First-principles data

stannite Ag2CdSnSe4, +1.5% biaxial strain parallel to (110) by PET-OMat-S (machine-learned potential) → strain energy per atom 2.815 meV atom⁻¹, direction-averaged in-plane stress σip (positive for tension) 1.022 GPa
CaF2-type nickel disilicide, +6.75% shear, axes [110] and [001] by LDA → DOS within ~0.2 eV of EF 0.315 states/eV per atom, mean Fermi speed 6.326 10⁵ m/s, strain energy per atom 14.92 meV atom⁻¹, shear stress σs 5.386 GPa
trigonal potassium indium tungstate [P-3m1] by HSE06 → computed band gap Eg 6.29 eV
rhombohedral In5NAs4 [R3m] by r2SCAN+rVV10 → DOS within ~0.2 eV of EF 0.072 states/eV per atom
monoclinic CaAuInGa [C2/m], under an applied pressure of 4.5 GPa by PBEsol → V/N 19.9 A^3/atom
orthorhombic Mn2InC2 [Cmmm] by HSE06 (remark: not the ground state) → total magnetic moment per atom 1.63 μB per atom
monoclinic Sr4Ca2P3At3 [C2/m] by HSE06 (remark: doubtful: it includes the strain energy of another functional's geometry) → Sr2PAt–Ca2PAt mixing energy (R-3m endmembers as reference) 4.737 meV atom⁻¹
Ti2Rh [I4/mmm] by PBEsol → V/N 14.8 A^3/atom
hexagonal WMoCrC3 [P-6] by HISS → DOS within ~0.2 eV of EF 0.135 states/eV per atom
Mn7S3Te4 [Imm2] by r²SCAN (remark: not the ground state) → largest single-site spin moment (m_max) 4.604 Bohr magnetons
orthorhombic ordered In0.2Al0.8P0.6As0.4 [Imm2] by HSE06 → computed direct gap Eg,dir 2.267 eV
tetragonal TiPdAu [I4mm], -1.5% biaxial strain parallel to (110) by LDA → V/N 14.9 A^3/atom